Task: estimate the HLE16 result for substitutional Ca on the Sc site (CaSc) (9-fold site) in Sc4N2Te3 (Pnma, orthorhombic) (sublattice concentration 1/16).
Answer: calculated widest gap near the Fermi level 1.210 eV and calculated gap between filled and empty levels 0.000 eV

Task: estimate the r2SCAN result for Ga substituting for Sb in La2Ni4SbAs3 (P-4m2) (1 in 4).
Answer: substitution energy -0.36 eV

Task: estimate the r2SCAN result for ordered Al0.2In0.8As0.4Sb0.6 (Cm, monoclinic).
Answer: density 5.330 g/cm³, mean distance to the nearest neighbour 2.639 Å, lattice constant a 14.73 Å, lattice constant b 4.461 Å, lattice constant c 10.90 Å and β of the conventional cell 119.5 °

Task: estimate the PBEsol result for ordered CrFe2Al0.5Ga0.5 (P-4m2, tetragonal) (remark: doubtful).
Answer: volume 11.6 Å³/atom

Q: What does PBEsol give for the (10-11) facet of AlB2-type vanadium diboride (7.8 Å slab)?
A: The calculated band gap is 0.00 eV.
As measured, bulk VB2 (P6/mmm) has a band gap of 0 eV (a metal, no gap).

Q: What does rVV10 give for substitutional Se on the S site (SeS) (site 3 of 4) in PtSTe (Pm, monoclinic) (sublattice concentration 1/16)?
A: The density of states within about 0.4 eV of the Fermi level is 0.380 states/eV per atom.

Task: estimate the PBEsol result for substitutional Co on the Zn site (CoZn) in zincblende zinc monosulfide (doped with 25% cobalt).
Answer: net spin moment of the cell 3 μB and largest spin moment on one atom 2.128 μB

Q: What does DD-r2SCANH give for Hg substituting for Zn in BaZn2Si2O7 (Cmcm) (25% Hg)?
A: The calculated widest gap near the Fermi level is 6.251 eV and the calculated gap between filled and empty levels is 6.251 eV.